Computed values

rhombohedral Ba$_{2}$SrZn$_{2}$Ga$_{2}$ (R-3m, No. 166), neutral Ba-on-Sr antisite defect, 28-atom cell by r2SCAN+rVV10 -> mean density of states in a window of roughly ±0.4 eV centred on E$_{F}$ 0.806 states/eV per atom
Ba3SbO6 (R-3), Si substituting for Sb, 1 in 4 by HSE06 -> mean density of states in a window of roughly ±0.4 eV centred on E$_{F}$ 0.560 states/eV per atom
Zr2Cr3Si (P63/mmc), Ti substituting for Cr, 1 in 18 by v2-sregTM -> mean density of states in a window of roughly ±0.4 eV centred on E$_{F}$ 0.988 states/eV per atom
orthorhombic La$_{4}$RhGa$_{3}$ (Pmm2, No. 25), neutral vacancy on the La sublattice (next to 5 Ga and 2 Rh), 32-atom cell by HSE06 -> mean density of states in a window of roughly ±0.4 eV centred on E$_{F}$ 0.721 states/eV per atom
trigonal V$_{2}$W$_{3}$CN$_{4}$ (P3m1, No. 156), neutral vacancy on the C sublattice, 40-atom cell by PBEsol (remark: doubtful: the average over energy may be far from the value at the Fermi level itself, and can even change the other way) -> mean density of states in a window of roughly ±0.4 eV centred on E$_{F}$ 0.446 states/eV per atom
LaAg4Zn (F-43m) by HSEsol -> mean density of states in a window of roughly ±0.4 eV centred on E$_{F}$ 0.397 states/eV per atom
Ti$_{2}$AlC MAX phase (P6$_{3}$/mmc, No. 194) by r2SCAN -> mean density of states in a window of roughly ±0.4 eV centred on E$_{F}$ 0.363 states/eV per atom
orthorhombic Ba$_{2}$AgO$_{3}$ (Immm, No. 71), Pb dopant on an Ag site, 11.1% Pb by r2SCAN+rVV10 -> mean density of states in a window of roughly ±0.4 eV centred on E$_{F}$ 0.099 states/eV per atom
cubic Cr$_{6}$RuPd (Pm-3, No. 200) by PBEsol -> mean density of states in a window of roughly ±0.4 eV centred on E$_{F}$ 1.325 states/eV per atom
tetragonal RhPt$_{2}$CuNi$_{4}$ (I4/mmm, No. 139) by HISS -> mean density of states in a window of roughly ±0.4 eV centred on E$_{F}$ 0.369 states/eV per atom, spin polarization near the Fermi level -33.26 %, max. atomic spin moment m$_{s}$ 0.960 μB
NbSe4 (C2/c), Ta substituting for Nb, 1 in 6 by HSE06 (remark: doubtful: the cells may differ in a second way, such as a distortion that only some of them made, so their differences needn't come from the stated change) -> mean density of states in a window of roughly ±0.4 eV centred on E$_{F}$ 0.131 states/eV per atom
rhombohedral Y$_{8}$SnSb$_{3}$Te$_{4}$ (R-3m, No. 166) by PBEsol -> mean density of states in a window of roughly ±0.4 eV centred on E$_{F}$ 0.349 states/eV per atom, Hill-averaged shear modulus G$_{H}$ 37.25 GPa, Young's modulus (Voigt–Reuss–Hill average) 93.70 GPa, elastic tensor component C$_{11}$ 112.6 GPa, elastic tensor component C$_{12}$ 32.96 GPa, elastic tensor component C$_{13}$ 49.01 GPa